clean rhenium (0001) surface, ordered monolayer of the phosphonic acid C4H11O3P (R-PO(OH)2 → RPO3H* + ½ H2, R = butyl), areal density 5.08 nm⁻², 1-molecule supercell by BEEF-vdW on rev-vdW-DF2 geometries (remark: not checked against measurements) → ΔE_rxn per molecule (vs uncoated surface + gas, negative if favourable) -1.85 eV, work function of the unfunctionalized surface 5.22 eV
N interstitial at the Σ3 (112)[1-10] symmetric tilt grain boundary in CsCl-type IrAl, solute concentration at the boundary of 1 atom/0.88 nm² by RPBE (remark: not checked against measurements) → E_seg at the most stable site, relative to a bulk IrAl interstitial site (negative = bound) -1.59 eV
bare Ge(100), with buckled dimers (p(2×2)), Cl atom (bonded to Ge of the surface) of the adsorbed product of the step SiCl3* → SiCl2* + Cl* (earlier: Si2Cl6 dissociates at its bond to SiCl3; SiCl3 = trichlorosilyl), coverage 0.78 per nm² by r2SCAN+rVV10 (remark: the product may have lower forms) → adsorbate–substrate bond distance d(Cl–Ge) 2.19 Å, height relative to the topmost heavy atom of the surface before adsorption 1.6 Å
β-Si3N4 (P63/m), B on Si's site next to Si on N's site, charge +1, spin 1/2, on the N site with 3 Si at a mean 1.73 Å, about C1 symmetry, nucleus: Si with 4 N at 1.72 to 1.75 Å, 4.04 Å from the atom with the most spin by PBEsol on HSE06 geometries (remark: the isotropic part lacks core polarization) → isotropic hyperfine constant a(²⁹Si) -22.4 MHz, anisotropic ²⁹Si hyperfine constant b (A∥ = a + 2b) -1.93 MHz
C (Fd-3m), Mg on C's site next to Si on C's site, in its lowest form at each charge by DFT-HSE06 → defect level E(+1/0) − Ev, hydrostatic strain with ΔV/V₀ = -1.5% 0.104 eV, defect level E(+1/0) − Ev, hydrostatic strain with ΔV/V₀ = +1.5% 0.159 eV, (+1/0) transition level above the valence band maximum under -2% biaxial (001) in-plane strain, for the lowest-energy orientation 0.034 eV, (+1/0) transition level above the valence band maximum under +2% biaxial (001) in-plane strain, for the lowest-energy orientation 0.096 eV, CTL (+1/0) from the valence band edge at -1% strain, [110] uniaxial loading, most favourable orientation 0.074 eV, CTL (+1/0) from the valence band edge at +1% strain, [110] uniaxial loading, most favourable orientation 0.092 eV
bare CoSi2(111), ending in a Si-Co-Si trilayer, ordered monolayer of the carboxylic acid C5H10O2 (R-COOH → RCOO* + ½ H2, R = butyl), areal density 5.47 nm⁻², 2-molecule supercell by BEEF-vdW on rev-vdW-DF2 geometries (remark: not checked against measurements) → work function of the unfunctionalized surface 5.36 eV
one adsorbed silver atom at a step with a triangular microfacet (B type) on the (0001) surface of ruthenium by RPBE → step-foot site energy referenced to the terrace -0.256 eV
m-hafnium dioxide, complex of a substitutional tungsten impurity at the hafnium site and a substitutional aluminum impurity at the hafnium site (WHf–AlHf), charge -1, spin 1, about C1 symmetry, nucleus: O with 2 Hf at 2.04 to 2.11 Å and 1 W at 2.08 Å, 2.08 Å from the atom with the most spin by DFT-HSE06 → ¹⁷O isotropic hyperfine coupling constant 1.97 MHz, ¹⁷O dipolar hyperfine coupling T (A∥ = a_iso + 2T) -2.97 MHz, quadrupolar coupling constant χ of oxygen-17 -2.84 MHz, EFG asymmetry (Vxx − Vyy)/Vzz 0.33, site spin magnetisation (Voronoi-cell integration) 0.080 electrons, p-projected spin magnetization within the atom's PAW sphere 0.023 electrons